Simulation summary

Al3Ir2CoZrHf2 (Amm2) by r2SCAN => minimum cobalt–aluminum bond distance d_min 2.46 Å, minimum iridium–aluminum bond distance d_min 2.72 Å, minimum hafnium–iridium bond distance d_min 2.75 Å, minimum zirconium–iridium bond distance d_min 2.78 Å
Al2CaSr5O8F2 (Fmm2) by r2SCAN => minimum aluminum–oxygen bond distance d_min 1.77 Å, minimum calcium–oxygen bond distance d_min 2.35 Å, minimum calcium–fluorine bond distance d_min 2.43 Å, minimum strontium–oxygen bond distance d_min 2.44 Å
Hf3Co4Zn (R-3m) by r2SCAN => minimum hafnium–cobalt bond distance d_min 2.59 Å, minimum cobalt–zinc bond distance d_min 2.68 Å
CeLiSbO (P4/nmm) by r2SCAN => minimum cerium–oxygen bond distance d_min 2.35 Å, minimum lithium–antimony bond distance d_min 2.80 Å
W2CaB6 (Immm) by r2SCAN => smallest boron–boron separation d_min 1.72 Å, minimum tungsten–boron bond distance d_min 2.26 Å, minimum calcium–boron bond distance d_min 2.79 Å
NbSc (P2_1/m) by r2SCAN => smallest niobium–niobium separation d_min 2.76 Å, smallest scandium–scandium separation d_min 2.98 Å
CuPd12La4 (Im-3m) by r2SCAN => minimum palladium–copper bond distance d_min 2.47 Å, smallest palladium–palladium separation d_min 2.80 Å, minimum lanthanum–palladium bond distance d_min 3.03 Å
Pd6Ag5Zn (Cmmm) by r2SCAN => minimum palladium–zinc bond distance d_min 2.70 Å, minimum palladium–silver bond distance d_min 2.72 Å
GaK2I5 (I4mm) by r2SCAN+rVV10 => minimum gallium–iodine bond distance d_min 2.56 Å, minimum potassium–iodine bond distance d_min 3.81 Å
YMgAg4 (C2/m) by r2SCAN => smallest silver–silver separation d_min 2.87 Å, minimum magnesium–silver bond distance d_min 2.87 Å, minimum yttrium–silver bond distance d_min 3.02 Å
Li2CsBrCl2 (Cmcm) by r2SCAN+rVV10 => minimum lithium–chlorine bond distance d_min 2.27 Å, minimum lithium–bromine bond distance d_min 2.54 Å, minimum cesium–chlorine bond distance d_min 3.63 Å
MnRuSi (Pnma) by r2SCAN => minimum ruthenium–silicon bond distance d_min 2.34 Å, minimum manganese–silicon bond distance d_min 2.64 Å
Ga4Ru4Ba3 (I-43m) by r2SCAN => minimum ruthenium–gallium bond distance d_min 2.56 Å, minimum barium–gallium bond distance d_min 3.25 Å
AgMnF4·4H2O (P2_1/m) by r2SCAN+U+rVV10 => minimum oxygen–hydrogen bond distance d_min 0.98 Å, minimum hydrogen–fluorine bond distance d_min 1.48 Å, minimum manganese–oxygen bond distance d_min 1.91 Å, minimum silver–oxygen bond distance d_min 2.40 Å
PuY3Rb4O8 (R-3m) by r2SCAN => minimum yttrium–oxygen bond distance d_min 2.31 Å, minimum plutonium–oxygen bond distance d_min 2.37 Å, minimum rubidium–oxygen bond distance d_min 2.89 Å
P2O5 (P4_12_12) by r2SCAN => minimum phosphorus–oxygen bond distance d_min 1.52 Å
RuCsBr6 (F-43m) by r2SCAN+rVV10 => minimum ruthenium–bromine bond distance d_min 2.47 Å, minimum cesium–bromine bond distance d_min 3.68 Å
Al13Cr4Si4 (F-43m) by r2SCAN => minimum chromium–silicon bond distance d_min 2.37 Å, minimum aluminum–silicon bond distance d_min 2.39 Å, minimum chromium–aluminum bond distance d_min 2.45 Å
SnCs3Sb3 (Cm) by r2SCAN+rVV10 => smallest antimony–antimony separation d_min 2.88 Å, minimum tin–antimony bond distance d_min 2.88 Å, minimum cesium–tin bond distance d_min 3.82 Å, minimum cesium–antimony bond distance d_min 3.84 Å
RaEuCuFeO5 (P4mm) by r2SCAN+U => minimum iron–oxygen bond distance d_min 1.85 Å, minimum copper–oxygen bond distance d_min 1.96 Å, minimum europium–oxygen bond distance d_min 2.42 Å, minimum radium–oxygen bond distance d_min 2.79 Å
K2BaPa2O7 (I4/mmm) by r2SCAN => minimum protactinium–oxygen bond distance d_min 2.01 Å, minimum potassium–oxygen bond distance d_min 2.61 Å, minimum barium–oxygen bond distance d_min 2.96 Å
C10H9NO6Zn (P-1) by r2SCAN+rVV10 => minimum nitrogen–hydrogen bond distance d_min 1.03 Å, minimum hydrogen–carbon bond distance d_min 1.08 Å, minimum carbon–oxygen bond distance d_min 1.24 Å, smallest carbon–carbon separation d_min 1.39 Å, minimum zinc–oxygen bond distance d_min 1.92 Å
LaBa3S4 (Cmmm) by r2SCAN+rVV10 => minimum lanthanum–sulfur bond distance d_min 2.97 Å, minimum barium–sulfur bond distance d_min 3.12 Å
CuSnTeO6 (C2/c) by r2SCAN => minimum tellurium–oxygen bond distance d_min 1.91 Å, minimum copper–oxygen bond distance d_min 1.99 Å, minimum tin–oxygen bond distance d_min 2.01 Å
Pd6Ba5Ge6 (Im-3m) by r2SCAN => smallest germanium–germanium separation d_min 2.50 Å, minimum palladium–germanium bond distance d_min 2.66 Å, minimum barium–palladium bond distance d_min 3.32 Å, minimum barium–germanium bond distance d_min 3.44 Å
CsKPdBr4 (Pmmm) by r2SCAN+rVV10 => minimum palladium–bromine bond distance d_min 2.46 Å, minimum potassium–bromine bond distance d_min 3.39 Å, minimum cesium–bromine bond distance d_min 3.61 Å
RhAgSrF6 (P312) by r2SCAN => minimum rhodium–fluorine bond distance d_min 1.99 Å, minimum silver–fluorine bond distance d_min 2.40 Å, minimum strontium–fluorine bond distance d_min 2.45 Å
Cs2MgNiCl6 (P-3m1) by r2SCAN+U+rVV10 => minimum nickel–chlorine bond distance d_min 2.43 Å, minimum magnesium–chlorine bond distance d_min 2.48 Å, minimum cesium–chlorine bond distance d_min 3.58 Å
Cr3GaNa3O8 (R-3m) by r2SCAN+U => minimum chromium–oxygen bond distance d_min 1.97 Å, minimum gallium–oxygen bond distance d_min 1.99 Å, minimum sodium–oxygen bond distance d_min 2.36 Å
SnAu3 (I4/mmm) by r2SCAN => smallest gold–gold separation d_min 2.98 Å, minimum gold–tin bond distance d_min 2.98 Å
CdCuRbS2 (Cmme) by r2SCAN+rVV10 => minimum copper–sulfur bond distance d_min 2.14 Å, minimum cadmium–sulfur bond distance d_min 2.59 Å, minimum rubidium–sulfur bond distance d_min 3.35 Å
Ce3LiSiS7 (P6_3) by r2SCAN => minimum silicon–sulfur bond distance d_min 2.10 Å, minimum lithium–sulfur bond distance d_min 2.60 Å, minimum cerium–sulfur bond distance d_min 2.84 Å